First-principles data

| formula | method | result |
|---|---|---|
| Pt(111)/CaWO4(112), coincidence cell 2 | r2SCAN+rVV10 | shortest nearest-neighbour distance across the interface 2.00 angstrom; interfacial dipole energy 0.699 eV |
| Pm-3m ScAl3(100) on F-43m BP(100) | r2SCAN+rVV10 | shortest nearest-neighbour distance across the interface 2.02 angstrom |
| Al(100)/CuGaO2(01-12) | r2SCAN+rVV10 | shortest nearest-neighbour distance across the interface 1.82 angstrom; interfacial dipole energy 0.285 eV |
| Pt(111)/BaMg2P2(0001) | r2SCAN+rVV10 | shortest nearest-neighbour distance across the interface 2.43 angstrom; interfacial dipole energy 2.79 eV |
| NbGa3(101)/CdSnAs2(110) | r2SCAN+rVV10 | shortest nearest-neighbour distance across the interface 2.39 angstrom; interfacial dipole energy 0.0924 eV |
| Gd3NbO7(100)/cubic CdS(110) | r2SCAN+rVV10 | shortest nearest-neighbour distance across the interface 2.20 angstrom |
| ZrRu(100)/BiCuS2(001) | r2SCAN+rVV10 | shortest nearest-neighbour distance across the interface 2.53 angstrom; interfacial dipole energy -0.563 eV |
| Al(100)/CuPN2(101) | r2SCAN+rVV10 | shortest nearest-neighbour distance across the interface 1.89 angstrom; interfacial dipole energy -0.639 eV |